Calculated properties

TM gives hexagonal ordered Rb0.5Cs0.5InSe2 (space group P-6m2) a harmonic mean of the directional hole effective masses of 0.781 m₀.
LAK gives tetragonal As4CdGa2Si (space group I-42m) a harmonic mean of the directional hole effective masses of 0.177 m₀.
GAM gives rhombohedral AuBrRb2 (space group R-3m) a harmonic mean of the directional hole effective masses of 2.628 m₀, a Voigt–Reuss–Hill shear modulus of 5.78 GPa, a Hill-averaged Young's modulus of 14.86 GPa, a c11 of 18.77 GPa and a c12 of 6.45 GPa.
DFT-PBEsol predicts that Zn2Cd2Se2TeS (space group P1) has a harmonic mean of the directional hole effective masses of 0.192 m₀, a Voigt–Reuss–Hill shear modulus of 20.94 GPa, a Hill-averaged Young's modulus of 55.95 GPa, a ν_H of 0.336 and a longitudinal sound velocity v_l (polycrystalline) of 3.933 km/s.
DFT-r2SCAN gives rhombohedral BaK2Mo2O8 (space group R-3m) (remark: doubtful) a harmonic mean of the directional hole effective masses of 4.289 m₀.
DFT-PBEsol gives rhombohedral AsAt3 (space group R-3) a harmonic mean of the directional hole effective masses of 1.066 m₀.
DFT (LDA) gives rhombohedral INaO6Sr2 (space group R-3) a harmonic mean of the directional hole effective masses of 2.350 m₀.
DFT-r2SCAN predicts that rhombohedral Cd7S2Te5 (space group R3m) has a harmonic mean of the directional hole effective masses of 0.254 m₀.
DFT-r2SCAN predicts that rock-salt CsF (space group Fm-3m) (+2.25% biaxial strain in the (001) plane) has a harmonic mean of the directional hole effective masses of 1.921 m₀, a total energy per atom referenced to zero strain of 3.733 meV/atom and an average of the two in-plane principal stresses (tension taken as positive) of 1.117 GPa.
DFT-r2SCAN predicts that trigonal CuLaMgP2 (space group P3m1) has a harmonic mean of the directional hole effective masses of 0.422 m₀.
DFT-r2SCAN gives tetragonal CaLi2Sb2Zn (space group P-4m2) a harmonic mean of the directional hole effective masses of 0.352 m₀.
DFT-r2SCAN gives SnTaSbO6 (space group C2) a harmonic mean of the directional hole effective masses of 1.292 m₀, a max. Γ phonon freq. (computed cell) of 883.9 cm^-1 and an energy relative to the composition-weighted average of SnSb2O6 and SnTa2O6 in their C2/c forms of -14.19 meV/atom.